Compound	Symmetry	System	Method	Remark	E$_{vac}$ − E$_{CBM}$ [eV]
Ag$_{2}$MgSiS$_{4}$	I-4, tetragonal	(110) face, terminated by a half-occupied layer of AgMg, with S beneath, from the bulk band edges	r²SCAN	-	4.14
BaBi2F8	C2/m	(001) surface, ending in BaF2 over F, from the bulk band edges	r²SCAN	-	1.51
CaMg$_{2}$F$_{6}$	C2/m, monoclinic	(110) face, F-terminated, with F and Mg beneath, from the bulk band edges	HSE	-	0.99
ordered CuGa$_{0.5}$Al$_{0.5}$Se$_{2}$	I-42m, tetragonal	(102) face, Cu$_{2}$GaAlSe$_{4}$-terminated, with Cu$_{2}$GaAlSe$_{4}$ beneath, from the bulk band edges	r²SCAN	-	4.44
CaFe3O5	Cmcm	(001) surface, ending in O over Fe, from the bulk band edges	r²SCAN+U	-	4.01
CuAs$_{2}$O$_{6}$	C2/c, monoclinic	(100) face, terminated by a half-occupied layer of Cu, with O beneath, from the bulk band edges	HSE	-	4.26
Pb4Zr3TiO12	Pm	(010) surface, ending in half a plane of O over PbZrO, from the bulk band edges	HSE	-	2.92
Sr$_{3}$LaRhO$_{6}$	R-3c, rhombohedral	(01-12) face, terminated by a half-occupied layer of SrLa, with O beneath, from the bulk band edges	HSE	The ionisation energy lies outside the usual range, so it may be wrong	-1.48
Rb$_{4}$P$_{2}$S$_{6}$·6H$_{2}$O	P2$_{1}$/c, monoclinic	(11-1) face, terminated by 4 H (out of RbS$_{2}$H$_{4}$), with O, O (out of RbO), Rb, Rb (out of RbO), RbS$_{2}$ (out of RbS$_{2}$H$_{4}$) and H beneath, from the bulk band edges	r²SCAN	-	0.56
AlAsO$_{4}$	I-4, tetragonal	(112) face, terminated by a half-occupied layer of O, with 2 O and AlAs beneath, from the bulk band edges	r²SCAN	-	4.60
AlVO4	C2221	(110) surface, ending in O over AlVO2, from the bulk band edges	HSE	-	4.60
NaLa6OsI12 (10-11)	R-3	outermost layer half a plane of Na, subsurface I, from the bulk band edges	r²SCAN+rVV10	-	3.20
Ruddlesden–Popper Ba$_{3}$Hf$_{2}$S$_{7}$	I4/mmm, tetragonal	(101) face, terminated by a half-occupied layer of Ba, with S beneath, from the bulk band edges	r²SCAN+rVV10	-	3.62
FeVO$_{4}$·H$_{2}$O	P-1, triclinic	(001) face, O-terminated, with O and FeH$_{2}$ beneath, from the bulk band edges	HSE	-	4.64
CuNbO3	P21/c	(001) surface, ending in half a plane of Cu2O2 over 2 O, Nb, Nb, 2 O and Cu2O2, from the bulk band edges	HSE	-	4.37
NaBC$_{6}$H$_{3}$F$_{5}$	P2$_{1}$, monoclinic	(001) face, F-terminated, with F and C beneath, from the bulk band edges	r²SCAN+rVV10	-	2.88